First-principles data

Calculations on the reaction IrCp(CO)2* → Ir(CO)2* + (Cp)* on Ir(111) precovered with 5.6 NH per nm² (lateral cell area: 1.61 nm²) with RPBE//rev-vdW-DF2 (remark: the layer has a lower arrangement that the search missed; the barrier may be too high, as the path starts above the reactants' lowest state; counts from the reactant's rearranged layer; the top may be too high, as its layer is in a higher form than the reactant's; the search may have missed a lower arrangement of the layer; no saddle was found on the path; it binds differently on the clean surface) yield a ΔE_max of the proposed path (covered − clean surface, gas-phase reference) of 2.95 eV.
With ωB97X-D3(BJ), we obtain for the gas-phase ligand exchange Rh(C2H4)2(acac) + AlCl3 → Rh(C2H4)2Cl + Al(acac)Cl2 (acac: acetylacetonate) a distance between the newly bonded Rh and Cl atoms in the first product of 2.27 angstrom, a first-product Mayer bond order for the newly created Rh–Cl bond of 0.83, a Rh Hirshfeld charge (first product) of 0.38 e, a length of the new aluminum–oxygen bond in the second reaction product of 1.80 angstrom, a Mayer bond order between the newly bonded Al and O atoms in the second product of 1.56 and a charge on the aluminum centre in the second product by Hirshfeld partitioning of 0.47 e.
With DFT-PBEsol, we obtain for Pca2₁ HfO₂ with 12.5% Ce on the cation sites ((001) film with εxx = εyy = -2% in the film plane, one quasirandom Hf₂₈Ce₄O₆₄ supercell, monodomain, index 1 for the long axis, index 3 for the polarization direction relative to fluorite) (remark: not checked against measurements) an effective d33 of a film clamped by its substrate, along the film normal of -2.01 pm/V.
Calculations on a Ga atom (with a share of the trapped electrons; neighbours O at 1.83, 2.02 and 2.05 Å; nearest metal Zn at 2.37 Å; 1.56 Å from the defect) at an O vacancy holding one H (charge -1; as H on metal; the missing O was bonded to 2 Ga and 1 Zn; nearest metals Ga at 1.6 Å, Zn at 1.7 Å, Ga at 1.9 Å, Ga at 2.9 Å and Zn at 3.4 Å) in amorphous InGaZnO_x (In/Ga/Zn molar ratio 1/3/2) with DFT (r2SCAN) (remark: not checked against measurements; a learned potential made the glass; it may ionize in a larger cell; metals trap two of the electrons, and in HSE06 such forms are almost never as stable as charge +1; without the cell's charged background, about 0.2 eV higher per unit of positive charge; with the core hole its sign may differ) yield an initial-state ΔBE(Ga 1s) vs. the Ga mean in the defect-free film of -0.41 eV and an initial-state chemical shift of the Ga 1s XPS binding energy from the same atom's defect-free value of -0.45 eV.